Calculations on cubic Li$_2$InGe (Fm$\bar{3}$m) with DFT (r2SCAN) yield an atomic volume of 17.1 Å^3/atom.
With the Bethe-Salpeter equation (on r2SCAN's bands), we obtain for cubic TlF (thallium fluoride) (Fm$\bar{3}$m) a BSE binding energy of the lowest singlet exciton of 0.200 eV and a splitting between the lowest singlet and the lowest bright exciton of 0.000 meV.